LuSi₂NbO₈ (I-4, No. 82), Sb on the Si site (site 2 of 2), sublattice concentration 1/8 | r2SCAN | lattice constant a: 4.780 Å | lattice constant c: 10.51 Å | mean distance from the doped site to its 4 nearest neighbours: 1.875 Å | change in volume per atom: 2.221 %
NaH₂I (P2₁/m, No. 11), Te on the I site, sublattice concentration 1/8 | r2SCAN+D3(BJ) | lattice constant a: 4.432 Å | lattice constant b: 4.458 Å | lattice constant c: 9.420 Å | mean distance from the doped site to its 5 nearest neighbours: 3.202 Å | change in volume per atom: 0.827 %
Sc3ZnN (Imma), Mo substituting for Sc (13-fold site), 4.17% Mo | PBEsol | lattice constant a: 6.146 Å | lattice constant b: 8.595 Å | lattice constant c: 6.126 Å | mean distance from the doped site to its 2 nearest neighbours: 2.159 Å | change in volume per atom: -0.956 %
Ca₂AgN (calcium silver nitride) (Cmcm, No. 63) | r2SCAN | lattice constant a: 3.566 Å | lattice constant b: 18.41 Å | lattice constant c: 4.914 Å
Mg₃PtGa₃Ge₂ (magnesium platinum gallium germanide) (P-62m, No. 189) | r2SCAN | lattice constant a: 6.753 Å | lattice constant c: 4.011 Å
strontium tellurate (SrTeO₄) (C2/c, No. 15) | PBEsol | lattice constant a: 7.340 Å | lattice constant b: 11.32 Å | lattice constant c: 5.005 Å | density: 5.423 g/cm³ | mean distance to the nearest neighbour: 1.988 Å | β of the conventional cell: 124.7 °
Zr₄N₃ (zirconium nitride) (P-1, No. 2), O on the N site (site 1 of 2), sublattice concentration 1/12 | r2SCAN | lattice constant a: 3.265 Å | lattice constant b: 5.609 Å | lattice constant c: 5.630 Å | mean distance from the doped site to its 6 nearest neighbours: 2.337 Å | change in volume per atom: -0.065 %
Sc-Ir-Ga compound Sc₃Ir₂Ga₃ (P31m, No. 157), Hf on the Sc site, sublattice concentration 1/9 | r2SCAN | lattice constant a: 7.046 Å | lattice constant c: 3.320 Å | mean distance from the doped site to its 4 nearest neighbours: 2.690 Å | change in volume per atom: -0.124 %